DFT results

Ba1 C1 N2 (P3₁21, no. 152); hybrid DFT (HSE06); theoretical lowest direct bandgap 4.34 eV; theoretical band gap with SOC 4.24 eV
F19 Ga3 Sn5 (I4cm, no. 108); hybrid DFT (HSE06); theoretical lowest direct bandgap 5.23 eV; theoretical band gap with SOC 5.05 eV; theoretical min. direct gap (incl. SOC) 5.20 eV
C₃H₁₄FInN₂O₆P₂ (P1̄, no. 2); r2SCAN+rVV10; theoretical lowest direct bandgap 5.69 eV
Ba1 H2 I1 (Fmmm, no. 69); r2SCAN+rVV10; theoretical lowest direct bandgap 3.47 eV; theoretical band gap with SOC 3.31 eV
Br6 Cr1 K2 Li1 (P3̄m1, no. 164); hybrid DFT (HSE06); theoretical lowest direct bandgap 3.11 eV
NaNdP2S6 (P-1); hybrid DFT (HSE06) (remark: 4f levels left out); theoretical lowest direct bandgap 3.58 eV
Cl4 Cs1 Hg1 Rb1 (P2₁/m, no. 11); r2SCAN+rVV10; theoretical lowest direct bandgap 3.21 eV; theoretical band gap with SOC 3.20 eV
Br8 Ca3 Tl2 (C2/m, no. 12); r2SCAN+rVV10; theoretical lowest direct bandgap 4.57 eV; theoretical band gap with SOC 4.07 eV